First-principles data

crystal & system & theory & remark & result \\
\hline
Cl substituting for Ti at the metastable form of the coincidence interface of C54 TiSi2(001) with N-terminated TiN(111) & one solute in every 1.38 nm², 7:19 surface cells coincident, 4.2° twist, TiN lattice strained by -3.1% and -3.6%, axes ordered from a (shortest) to c (longest) & RPBE & the same calculation in r2SCAN missed its lab check; an idealized interface, with no sites tried inside the TiN; the clean interface may be only metastable; the fracture surfaces are metastable; the host has moments that may be an artifact; the conductor would break within itself first & Rice-Wang change in work of separation per solute atom, solute on the TiSi$_{2}$ fracture surface (negative if embrittling) -5.28 eV \\
P substituting for Ru at the Σ3 (112)[1-10] symmetric tilt grain boundary in RuAl with the CsCl structure & 1 solute atom per 0.87 nm² & DFT (PBEsol) & not checked against measurements & solute-induced change in the work of separation per solute atom in the Rice-Wang model, lowest-energy site on either fracture surface (negative = embrittling) -3.29 eV \\
interstitial N at the coincidence interface of B20 CoSi(001) with N-terminated TiN(111) & areal solute density 1/1.15 nm⁻², commensurate 6:15 surface cells, θ = 0°, ε(TiN) = 1.5%, -2.4% & RPBE & the same calculation in r2SCAN missed its lab check; an idealized interface, with no sites tried inside the TiN; the host has moments that may be an artifact; the interface was relaxed in a higher electronic state & Rice-Wang change in work of separation per solute atom, solute on the CoSi fracture surface (negative if embrittling) 0.03 eV \\
Ge at the Σ5 (310)[001] symmetric tilt grain boundary in fcc Cu & one solute atom per 0.81 nm² & RPBE & only its sign in r2SCAN was checked against measurements & solute-induced change in the work of separation per solute atom in the Rice-Wang model, lowest-energy site on either fracture surface (negative = embrittling) -0.44 eV \\
Cl at the Σ17 (530)[001] STGB in bcc Mo & 1 solute atom per 0.87 nm² & RPBE & only its sign in r2SCAN was checked against measurements & change in ideal work of separation per segregant atom, Rice-Wang thermodynamic model, segregant remaining at its as-fractured site (negative if embrittling) -4.03 eV \\
Al at the coincidence interface of Rh(111) with β-Si3N4(0001) & one solute atom per 1.56 nm², matched at 25:3 surface cells, rotated by 30°, Si3N4 strained by 2% and 2% & DFT (PBEsol) & the same calculation in r2SCAN missed its lab check; an idealized interface, with no sites tried inside the Si3N4 & Rice-Wang change in work of separation per solute atom, solute on the Rh fracture surface (negative if embrittling) 0.09 eV \\
S_Ru substitutional defect at the coincidence-site interface of RuAl(110) and cubic (3C) SiC(111) with Si termination & areal solute density 1/1.64 nm⁻², commensurate 13:20 surface cells, θ = 16.1°, ε(SiC) = 0.8%, -1.3% & RPBE & the same calculation in r2SCAN missed its lab check; an idealized interface, with no sites tried inside the SiC; includes a transfer of charge that parted faces wouldn't have & Rice-Wang change in work of separation per solute atom, solute on the SiC fracture surface (negative if embrittling) -2.35 eV \\
titanium at the coincidence-lattice interface between Cu(111) and the N-terminated (000-1) face of wurtzite-structure AlN & areal solute density 1/0.72 nm⁻², commensurate 13:9 surface cells, θ = 13.9°, ε(AlN) = -2.2%, -2.2% & RPBE & the same calculation in r2SCAN missed its lab check; an idealized interface, with no sites tried inside the AlN; the fracture surfaces are metastable; the conductor would break within itself first & Rice-Wang change in work of separation per solute atom, solute on the Cu fracture surface (negative if embrittling) 1.51 eV \\
hcp Ru (11-21)[1-100] symmetric tilt grain boundary containing O & 1 solute atom per 0.84 nm² & r2SCAN meta-GGA & only its sign was checked against measurements; the host has moments that may be an artifact & change in ideal work of separation per segregant atom, Rice-Wang thermodynamic model, segregant remaining at its as-fractured site (negative if embrittling) -3.62 eV; W$_{sep}$(segregated) − W$_{sep}$(clean), as-cleaved solute position -0.69 J m⁻² \\
interstitial H at the coincidence interface of Al3Sc(111) with Si-terminated 3C-SiC(111) & areal solute density 1/1.16 nm⁻², commensurate 4:13 surface cells, θ = 13.9°, ε(SiC) = 4.1%, 4.1% & RPBE & the same calculation in r2SCAN missed its lab check; an idealized interface, with no sites tried inside the SiC; the conductor would break within itself first; includes a transfer of charge that parted faces wouldn't have & Rice-Wang change in work of separation per solute atom, solute on the SiC fracture surface (negative if embrittling) -1.39 eV \\
Cu substituting for Ir at the Σ3 (111)[1-10] symmetric tilt grain boundary in IrAl with the CsCl structure & 1 solute atom per 0.62 nm² & RPBE & not checked against measurements; the fracture surfaces are metastable & solute-induced change in the work of separation per solute atom in the Rice-Wang model, lowest-energy site on either fracture surface (negative = embrittling) -1.28 eV \\
interstitial N at the metastable form of the coincidence interface of Al-terminated θ-CuAl2(001) with N-terminated WC-type TaN(0001) & areal solute density 1/1.08 nm⁻², commensurate 3:15 surface cells, θ = 15°, ε(TaN) = 0.1%, -3.7% & DFT (PBEsol) & the same calculation in r2SCAN missed its lab check; an idealized interface, with no sites tried inside the TaN; the clean interface may be only metastable; a lower structure may exist; the fracture surfaces are metastable; the conductor would break within itself first & Rice-Wang change in work of separation per solute atom, solute on the TaN fracture surface (negative if embrittling) 2.46 eV \\
H at the coincidence interface of Cu(111) with bcc Ta(110) & one solute atom per 0.78 nm², matched at 14:10 surface cells, rotated by 10.2°, Ta strained by 3.1% and -2.7% & RPBE & the same calculation in r2SCAN missed its lab check; an idealized interface, with no sites tried inside the Ta; the conductor would break within itself first & Rice-Wang change in work of separation per solute atom, solute on the Ta fracture surface (negative if embrittling) -0.60 eV \\
O segregant at the N-terminated Mo(110)/TiN(111) coincidence interface & areal solute density 1/0.98 nm⁻², commensurate 14:13 surface cells, θ = 0.8°, ε(TiN) = 0.2%, -2.7% & r2SCAN meta-GGA & this method missed its lab check; an idealized interface, with no sites tried inside the TiN; the fracture surfaces are metastable & Rice-Wang change in work of separation per solute atom, solute on the Mo fracture surface (negative if embrittling) -2.34 eV; W$_{sep}$(segregated) − W$_{sep}$(clean), solute on the Mo free surface -0.38 J m⁻² \\
Rh (fcc) sigma-3 (111)[1-10] symmetric tilt grain boundary containing Cl & 1 solute atom per 0.75 nm² & RPBE & only its sign in r2SCAN was checked against measurements & change in ideal work of separation per segregant atom, Rice-Wang thermodynamic model, segregant remaining at its as-fractured site (negative if embrittling) -3.59 eV \\
S substituting for Co at the coincidence interface of Si-terminated CoSi2(111) with Ru(0001) & one solute atom per 0.86 nm², matched at 7:13 surface cells, rotated by 5.2°, Ru strained by 2% and 2% & r2SCAN meta-GGA & this method missed its lab check; an idealized interface, with no sites tried inside the Ru; the conductor would break within itself first & Rice-Wang change in work of separation per solute atom, solute on the CoSi$_{2}$ fracture surface (negative if embrittling) -1.92 eV; ΔW$_{sep}$ (solute on the CoSi$_{2}$ fracture surface) -0.36 J m⁻² \\
S-for-Si substitution at the CSL interface of tetragonal MoSi$_{2}$(110) and WC-type TaN(0001) (Ta-terminated) & areal solute density 1/0.71 nm⁻², commensurate 4:9 surface cells, θ = 0.1°, ε(TaN) = 2.8%, 2.5% & RPBE & the same calculation in r2SCAN missed its lab check; an idealized interface, with no sites tried inside the TaN; the conductor would break within itself first & Rice-Wang change in work of separation per solute atom, solute on the TaN fracture surface (negative if embrittling) -3.61 eV \\
interstitial F segregated to the tetragonal WSi$_{2}$(110)/TiN(111) interface with Ti termination of the TiN & areal solute density 1/0.71 nm⁻², commensurate 4:9 surface cells, θ = 0.2°, ε(TiN) = 1.2%, 0.4% & DFT (PBEsol) & the same calculation in r2SCAN missed its lab check; an idealized interface, with no sites tried inside the TiN; the conductor would break within itself first & Rice-Wang change in work of separation per solute atom, solute on the TiN fracture surface (negative if embrittling) -3.87 eV \\
chlorine substituted for scandium at the coincidence-site-lattice (CSL) interface of Al$_{3}$Sc(111) and Ti(0001) & one solute per 0.87 nm² of interface, lattice-matched at 1:4 surface cells with a 0° twist, mismatch strain of -1.6% and -1.6% taken up by Ti & DFT (PBEsol) & the same calculation in r2SCAN missed its lab check; an idealized interface, with no sites tried inside the Ti; the conductor would break within itself first & Rice-Wang change in work of separation per solute atom, solute on the Ti fracture surface (negative if embrittling) -1.23 eV \\
interstitial F at the coincidence interface of B20 CoSi(001) with Ta-terminated WC-type TaN(0001) & areal solute density 1/1.54 nm⁻², commensurate 8:21 surface cells, θ = 0°, ε(TaN) = -0.5%, -1.5% & DFT (PBEsol) & the same calculation in r2SCAN missed its lab check; an idealized interface, with no sites tried inside the TaN; the interface was relaxed in a higher electronic state; the conductor would break within itself first & Rice-Wang change in work of separation per solute atom, solute on the TaN fracture surface (negative if embrittling) -3.38 eV \\
Al at the fcc Ir Σ5 (210)[001] symmetric tilt GB & 1 solute atom per 0.83 nm² & RPBE & only its sign in r2SCAN was checked against measurements; the fracture surfaces are metastable & solute-induced change in the work of separation per solute atom in the Rice-Wang model, lowest-energy site on either fracture surface (negative = embrittling) -0.42 eV \\
interstitial O at the Σ3 (112)[1-10] symmetric tilt grain boundary in RhAl with the CsCl structure & 1 solute atom per 0.87 nm² & DFT (PBEsol) & not checked against measurements & solute-induced change in the work of separation per solute atom in the Rice-Wang model, lowest-energy site on either fracture surface (negative = embrittling) -1.64 eV \\
Cu on the Mo site at the (112)[1-10] symmetric tilt grain boundary in C11b MoSi$_{2}$ & 1 solute atom per 0.82 nm² & DFT (PBEsol) & not checked against measurements & solute-induced change in the work of separation per solute atom in the Rice-Wang model, lowest-energy site on either fracture surface (negative = embrittling) -2.12 eV \\
Al$_{3}$Sc (L12, Cu3Au structure type), Σ5 (210)[001] symmetric tilt GB, Cu on Al site & 1 solute atom per 1.12 nm² & r2SCAN meta-GGA & not checked against measurements & change in ideal work of separation per segregant atom, Rice-Wang thermodynamic model, segregant remaining at its as-fractured site (negative if embrittling) 0.83 eV; W$_{sep}$(segregated) − W$_{sep}$(clean), as-cleaved solute position 0.12 J m⁻²; surface binding energy of the solute with respect to a substitutional site in bulk Al$_{3}$Sc, solute left in place on cleavage, negative for binding 0.20 eV \\
molybdenum at the coincidence-lattice interface of rhodium (111) with the oxygen-terminated (0001) face of α-quartz SiO$_{2}$ & areal solute density 1/0.81 nm⁻², commensurate 13:4 surface cells, θ = 13.9°, ε(SiO$_{2}$) = -1.5%, -1.5% & r2SCAN meta-GGA & this method missed its lab check; an idealized interface, with no sites tried inside the SiO2; the host has moments that may be an artifact; the fracture surfaces are metastable; the bare oxygen-rich face may have a lower form & Rice-Wang change in work of separation per solute atom, solute on the Rh fracture surface (negative if embrittling) 0.97 eV; W$_{sep}$(segregated) − W$_{sep}$(clean), solute on the Rh free surface 0.19 J m⁻² \\
F at the Σ3 (112)[1-10] symmetric tilt grain boundary in fcc Al & one solute atom per 0.78 nm² & DFT (PBEsol) & only its sign in r2SCAN was checked against measurements & change in ideal work of separation per segregant atom, Rice-Wang thermodynamic model, segregant remaining at its as-fractured site (negative if embrittling) -0.65 eV \\
N at the coincidence interface of Ir(111) with N-terminated WC-type TaN(0001) & areal solute density 1/1.02 nm⁻², commensurate 16:13 surface cells, θ = 13.9°, ε(TaN) = 2.7%, 2.7% & RPBE & the same calculation in r2SCAN missed its lab check; an idealized interface, with no sites tried inside the TaN; the fracture surfaces are metastable & Rice-Wang change in work of separation per solute atom, solute on the Ir fracture surface (negative if embrittling) -2.49 eV \\
interstitial C at the NiAl(110)/Ru(0001) coincidence interface & one solute per 0.93 nm² of interface, lattice-matched at 8:15 surface cells with a 30° twist, mismatch strain of -0.2% and -2.2% taken up by Ru & r2SCAN meta-GGA & this method missed its lab check; an idealized interface, with no sites tried inside the Ru; the conductor would break within itself first & Rice-Wang change in work of separation per solute atom, solute on the Ru fracture surface (negative if embrittling) -0.53 eV; W$_{sep}$(segregated) − W$_{sep}$(clean), solute on the Ru free surface -0.09 J m⁻² \\
Cu substituting for Al at the metastable form of the coincidence interface of RuAl(110) with O-terminated α-quartz SiO2(0001) & areal solute density 1/1.26 nm⁻², commensurate 10:6 surface cells, θ = 0°, ε(SiO$_{2}$) = 1.1%, -1% & r2SCAN meta-GGA & this method missed its lab check; an idealized interface, with no sites tried inside the SiO2; the partner has distorted; the clean interface may be only metastable; may not be fully relaxed; the host has moments that may be an artifact; the interface was relaxed in a higher electronic state; the conductor would break within itself first; the fracture surfaces are metastable; the bare oxygen-rich face may have a lower form & Rice-Wang change in work of separation per solute atom, solute on the RuAl fracture surface (negative if embrittling) -0.43 eV; ΔW$_{sep}$ (solute on the RuAl fracture surface) -0.05 J m⁻² \\
interfacial Pd in the Cu(111)/Si$_{3}$N$_{4}$(0001) coincidence interface (beta polymorph of Si$_{3}$N$_{4}$) & areal solute density 1/0.50 nm⁻², commensurate 9:1 surface cells, θ = 0°, ε(Si$_{3}$N$_{4}$) = -0.3%, -0.3% & DFT (PBEsol) & the same calculation in r2SCAN missed its lab check; an idealized interface, with no sites tried inside the Si3N4; the conductor would break within itself first; the fracture surfaces are metastable & Rice-Wang change in work of separation per solute atom, solute on the Cu fracture surface (negative if embrittling) 0.04 eV \\
Mg at the Cu(111)/Ti(0001) coincidence interface & one solute per 0.66 nm² of interface, lattice-matched at 4:3 surface cells with a 30° twist, mismatch strain of -0.6% and -0.6% taken up by Ti & DFT (PBEsol) & the same calculation in r2SCAN missed its lab check; an idealized interface, with no sites tried inside the Ti; the conductor would break within itself first & Rice-Wang change in work of separation per solute atom, solute on the Cu fracture surface (negative if embrittling) -0.61 eV \\
Co segregant at the Σ3 (111)[1-10] STGB in bcc Nb & 1 solute atom per 0.76 nm² & r2SCAN meta-GGA & only its sign was checked against measurements; a lower structure of the clean boundary exists; the host has moments that may be an artifact & change in ideal work of separation per segregant atom, Rice-Wang thermodynamic model, segregant remaining at its as-fractured site (negative if embrittling) 0.56 eV; W$_{sep}$(segregated) − W$_{sep}$(clean), as-cleaved solute position 0.12 J m⁻² \\